Compound	System	Theory	Remark	Result
polar orthorhombic (Pca21) ZrO2 with Ta on 6.25% of the cation sites and N on 3.12% of the anion sites	σ = 0, single SQS configuration, Zr30Ta2O62N2	HSE06	not checked against measurements	a-axis lattice constant 5.265 Å; b-axis lattice parameter 5.046 Å; c 5.078 Å
(111)-oriented SrTiO3/CaZrO3 perovskite superlattice	1 and 1 cation planes in turn, stress-free, space group Pc, pseudocubic axes a ≤ b ≤ c	r2SCAN+rVV10	not checked against measurements	a-axis lattice constant 3.947 Å; unit cell parameter b 3.960 Å; lattice constant c 3.960 Å; volume per f.u. 61.90 Å3; mean metal–anion–metal bridging angle between octahedra 155.2 degrees; maximum lattice angle deviation from 90° 0.7 degrees